a (010)-oriented AuAg4Al surface [Cmmm, No. 65] (12.5 Å film) was studied in r²SCAN (remark: doubtful: the k-mesh, or the interpolation on it, may be too coarse), where its work function equals 4.3 eV.

Within r²SCAN, a (001) film of Hf2Ta3 (about 9 Å thick ({433} on the underlying cubic axes), with Ti for the outermost Hf) is found to have a work function of 3.6 eV.

Within rMS-RPBEl, a (110)-oriented Fe2PtAu surface [P4/mmm, No. 123] (7.6 Å film) is found to have a work function of 4.8 eV.

a (10-10)-oriented Hf6GaSb2 surface [P-62m, No. 189] (13.0 Å film) was studied in HSE06, where its work function equals 3.8 eV.

Within r²SCAN, a (100)-oriented Hf4RuRh3 surface [I4/mmm, No. 139] (6.8 Å film) is found to have a work function of 4.2 eV.

Within PBEsol, a (100)-oriented CoPt8 surface [I4/mmm, No. 139] (12.4 Å film) is found to have a work function of 5.3 eV.

Within r²SCAN+SOC, a (010)-oriented MgPt2Si2 surface [C2/m, No. 12] (10.3 Å film) is found to have a work function of 4.4 eV.

a (100)-oriented Au2Ag surface [Cmcm, No. 63] (10.2 Å film) was studied in r²SCAN, where its work function equals 4.7 eV.

a (11-20)-oriented Zr2S3 surface [R-3, No. 148] (9.2 Å film) was studied in LDA, where its work function equals 4.9 eV.

a (100)-oriented Zr2AuC surface [Cmcm, No. 63] (8.1 Å film) was studied in HISS, where its work function equals 3.4 eV.

a (110)-oriented NbCu2Zn3 surface [P4/mmm, No. 123] (6.0 Å film) was studied in r²SCAN, where its work function equals 4.5 eV.

The (101) surface of Hf5Ru4Ni [P4/mmm] (12.5 Å film) was studied in r²SCAN, where its work function equals 3.7 eV.